First-principles data

When a defect pair of a hydrogen interstitial defect and substitutional boron on the silicon site (H_i–B_Si) in alpha-quartz SiO2 (space group P3221) (C1 geometry, q = 0) is calculated with HSE06 at r2SCAN's lattice, the H-O bond distance at the defect site is 0.964 angstrom, the H...O separation between the hydrogen of the defect and the closest acceptor it points towards is 2.244 angstrom and the average B–O bond length over 3 bonds to the defect B is 1.367 angstrom. When the dissociation of adsorbed CH3CHCHC into adsorbed CH2CHCHC and H on W(110) is calculated with optB88-vdW//rev-vdW-DF2 (remark: the same calculation in rev-vdW-DF2 missed its lab check), the ETS − EIS, with the adsorbed reactant as initial state is 0.56 eV. When an In atom (bonded to 6 O; 2.47 Å from the defect) at interstitial H (charge -1; as H on metal; nearest metals Zn at 1.6 Å, In at 2.3 Å, In at 2.5 Å, Zn at 2.8 Å and In at 3.1 Å) in amorphous indium zinc oxide with an atomic In:Zn ratio of 1:2 is calculated with DFT (r2SCAN) (remark: such values missed their lab check, which had only other elements; a learned potential made the glass; the structure isn't a minimum in HSE06; usually not the lowest form at this charge; includes a lasting rearrangement of the glass), the QCC C_Q for In-115 is 159 MHz and the quadrupolar asymmetry parameter ηQ is 0.80. We ran DFT (r2SCAN) on an interstitial molybdenum impurity in amorphous hydrogenated carbon (a-C:H, 36% H) (charge: 0, configurational average over supercells) (remark: the glass is a bond-switching model; an electronic state is unsure) and found that its QTAIM charge of Mo at the transition state of migration is 1.25 e, its total magnetic moment at the transition state of migration is 1 Bohr magnetons, its nearest-neighbor distance of Mo at the transition state of migration is 1.77 angstrom and its elastic strain energy of the glass network at the migration transition state is 5.25 eV. We ran HSE06 (partly with r2SCAN force constants) + T-matrix and Boltzmann transport on nitrogen vacancies in wurtzite AlN (space group P63mc) (charge state +1, free-carrier scattering neglected, defect concentration 1 × 10²⁰ cm⁻³, directionally averaged) (remark: the same calculation in r2SCAN missed its lab check on dopants that give free carriers; the defect's scattering is probably a little low; a lower structure may have been missed; this charge state may not be the stable one) and found that its relative reduction in κph (300 K) is 46 % and its additional thermal resistivity at 300 K is 2.5 m K/kW. We ran LAK on r2SCAN geometries on an O atom (bonded to 2 In, 1 Ga and 2 Zn; to 1 In, 1 Ga and 2 Zn without the defect; 3.50 Å from the defect) at an O vacancy holding one H (charge -1; as H on metal; the missing O was bonded to 1 In, 1 Ga and 2 Zn; nearest metals In at 1.9 Å, Ga at 1.9 Å, Zn at 2.4 Å, Zn at 2.4 Å and Zn at 3.4 Å) in amorphous mixed oxide of indium, gallium and zinc in the atomic proportions 2:1:3 (remark: such values missed their lab check; a learned potential made the glass; it may ionize in a larger cell; metals trap two of the electrons, and in HSE06 such forms are almost never as stable as charge +1) and found that its ¹⁷O quadrupole coupling constant (C_Q) is -3.20 MHz. When a C atom (in C3H5O2; bonded to 2 H and 2 C) of reacted EtCOOH (split into C3H5O2 (on Ti) and H (on Ti)) on pristine TiN (100) facet (surface coverage 0.86 nm⁻²) is calculated with r2SCAN+rVV10 (remark: other products may be lower), the C–H bond length is 1.09 angstrom, the min. C-C bond distance is 1.51 angstrom, the C-C bond length (max) is 1.52 angstrom and the Δz above the uppermost heavy atom of the adsorbate-free surface is 4.1 angstrom. We ran harmonic transition-state theory on optB88-vdW//rev-vdW-DF2 on the reaction CuCl* → Cu* + Cl* on Al-terminated θ-CuAl2(001) precovered with 15.7 Al per nm² (periodic surface cell of 1.46 square nanometres) (remark: the same calculation in rev-vdW-DF2 missed its lab check on clean surfaces' barriers; the surface itself rearranges; an adsorbed state may be short-lived) and found that its log10 of the reverse rate constant in s⁻¹ at 300 °C, per site at unit coverages is 8.1. When the gas-phase ion-pair formation e⁻ + Ni(EtCp)(OH) → Ni(EtCp)⁺ + OH⁻ + e⁻ is calculated with r2SCAN-D4//ωB97X-D3(BJ) (remark: not checked against measurements; a ground state's spin is unsure), the thermochemical onset at 0 K is 9.13 eV. We ran DFT (r2SCAN) on polar orthorhombic (Pca21) Hf0.5Zr0.5O2 with Ti on 6.25% of the cation sites (epitaxial constraint: polar phase (001), biaxial strain +3%, orientation of lowest energy for this phase, 1 SQS, Hf15Zr15Ti2O64) (remark: not checked against measurements) and found that its smallest of the three pseudocubic lattice parameters is 4.971 angstrom, its intermediate pseudocubic lattice constant is 5.181 angstrom and its longest pseudocubic lattice constant is 5.423 angstrom. When polar orthorhombic (Pca21) ZrO2 with Gd on 6.25% of the cation sites and compensating vacancies on 1.56% of the O sites (ε = -1% (biaxial), (111) film, Zr30Gd2O63 SQS supercell, uniform P reversal, spacer and polar layers trading places) is calculated with r2SCAN+rVV10 (remark: not checked against measurements), the barrier height for polarization switching is 21.4 meV per formula unit, the energy of the switched state relative to the initial state, with the dopant sites unchanged is 9.0 meV per formula unit, the Psp (half the switching charge along c) is 49.6 μC cm⁻² and the projection of the spontaneous electric polarisation onto the film normal is 29.1 μC cm⁻². When NH3 adsorbed on 4H-SiC(0001) with monolayer OH termination of the top Si atoms (molecular adsorbate, areal density 1.02 nm⁻²) is calculated with r2SCAN+rVV10 (remark: an idealized termination), the E_def,surf is 0.31 eV, the deformation energy of the adsorbate is 0.01 eV, the adsorbate-slab interaction energy, excluding deformation energies is -0.78 eV, the E_ads,nl (nonlocal dispersion part of the adsorption energy) is -0.11 eV, the ΔZPE_ads is 0.10 eV and the largest harmonic wavenumber of the adsorbed species is 3614 cm⁻¹.